Computed values

Calculations on triclinic RbKFeO3 (space group P-1) with r2SCAN+U shifted to the HSE06 gap yield a refractive index in the long-wavelength limit of 1.98, a high-frequency relative permittivity of 3.92, an optical constant n at 589 nm of 2.14, an optical anisotropy Δn in the long-wavelength limit of 0.370, a 589 nm birefringence of 0.531 and an E_onset (direct absorption, α = 1/μm) of 2.49 eV. With DFT-r2SCAN, we obtain for the 99Ru Mössbauer spectrum of FeRuAl2 (space group P4/mmm) an isomer shift at Ru nuclei with respect to a metallic Ru absorber of -0.39 mm/s, a Ru quadrupole coupling constant of -0.30 mm/s, an electric field gradient V_zz at Ru of -3.84 ×10²¹ V/m² and a quadrupole asymmetry parameter for ruthenium of 0.04. With DFT-r2SCAN, we obtain for orthorhombic NdPdCd2 (space group Cmcm) a Nd 5d orbital occupancy per atom of 2.6, a normalized first moment of the occupied Nd 5d projected density of states about E_F of -2.14 eV, a Pd 4d orbital occupancy per atom of 9.4, a normalized first moment of the occupied Pd 4d projected density of states about E_F of -3.21 eV, a Cd 4d orbital occupancy per atom of 9.9 and a normalized first moment of the occupied Cd 4d projected density of states about E_F of -9.01 eV. Calculations on tetragonal Ba3Hf2O7 (space group I4/mmm) with GW (G0W0 from r2SCAN) yield a calculated electronic band gap of 5.69 eV.